Computed values

Mg₂Pd₃Cu₃ (Pmmm)
functional: r2SCAN meta-GGA
compression modulus: 131 GPa

Sc₃ZrIr₄ (R3̄m)
functional: r2SCAN meta-GGA
Ir-site μ_spin magnitude (incl. SOC): 0.23 μB
total spin magnetization with SOC: 0.70 μB per formula unit